DFT results

LAK predicts that orthorhombic Sn₃PdSr (space group Fmm2) has a density of states within about 0.4 eV of the Fermi energy of 0.319 states/eV per atom.
vdW-DF3-opt2 predicts that monoclinic In₂NiAgAu₂ (space group C2) ((010) plane strained biaxially by +3%) has a density of states within about 0.2 eV of the Fermi energy of 0.428 states/eV per atom.
MACE-MPA-0 (machine-learned potential) predicts that Mg3Sn2Se5 (space group R-3m) has a c44 of 36.25 GPa, a Poisson's ratio from the Hill-averaged bulk and shear moduli of 0.285, a longitudinal acoustic velocity (polycrystalline average) of 4.340 km/s, a transverse elastic wave velocity in the polycrystal of 2.381 km/s and a Debye temperature Θ_D from the average sound velocity of 274.4 K.
rVV10 gives monoclinic K₄SSe (space group C2/m) a bulk elastic modulus of 21 GPa.
DFT-PBEsol gives Ta3Ru4Cu (space group Pmmm) (+3% uniaxial strain along [001]) a density of states within about 0.2 eV of the Fermi energy of 0.368 states/eV per atom, a strain-induced change in total energy of 9.269 meV atom⁻¹ and a uniaxial stress σ (positive in tension) of 6.876 GPa.
PET-MAD-S 1.6 (machine-learned potential) predicts that tetragonal SnGeN₂ (space group I4̄2d) (in the ZnGeN₂ lattice) (remark: without LO-TO splitting) has a maximum zone-center phonon frequency (no LO-TO splitting) of 959 cm⁻¹.
r2SCAN+SOC predicts that tetragonal WTi₂ (space group I4/mmm) ((001) plane strained biaxially by -3%) has a density of states within about 0.2 eV of the Fermi energy of 1.525 states/eV per atom, a ⟨v_F⟩ of 2.825 10⁵ m/s, a strain-induced change in total energy of 21.99 meV atom⁻¹ and a mean in-plane stress σ_∥ (positive = tensile) of -7.458 GPa.
DFT (r2SCAN) predicts that tetragonal Cu₃AsTe₄ (space group I4̄2m) (uniaxially strained by +2% along [100]) has an average volume per atom of 27 A^3/atom.
DFT (LDA) gives monoclinic Ag₂Li₂SeS (space group Pm) an average volume per atom of 18 A^3/atom.
PET-OMat-S (machine-learned potential) gives rhombohedral FeV₃Ta₂ (space group R3̄m) a modulus of rigidity (Hill average) of 82.84 GPa, an aggregate Young's modulus Y (VRH) of 218.8 GPa, a c11 of 303.9 GPa, a c12 of 141.3 GPa, a c13 of 156.0 GPa and a c33 of 316.1 GPa.
hybrid DFT (HSE06) predicts that TiNi (space group P4/nmm) has a lowest ω_opt(Γ) (< 0 if imaginary) of 152.6 cm⁻¹.
DFT (r2SCAN) gives tetragonal Hf₂GeN₄ (space group I4̄2d) an ε_∞ (isotropic average) of 6.867, a direction-averaged n(0) of 2.621 and a linear birefringence (e-ray index minus o-ray index) of 0.097.
WC gives orthorhombic Au₂CdPd (space group F222) a density of states within about 0.4 eV of the Fermi energy of 0.275 states/eV per atom.
r2SCAN+rVV10 predicts that Zr2Ru3In (space group P4/mmm) has an average volume per atom of 17 A^3/atom.
DFT (LDA) gives trigonal Sn₅Ge₄Si₃ (space group P3m1) an average volume per atom of 26 A^3/atom.
DFT (LDA) predicts that GaNbO4 (space group P21212) has a directional harmonic mean hole mass ⟨1/m_h*⟩⁻¹ of 1.673 m_0.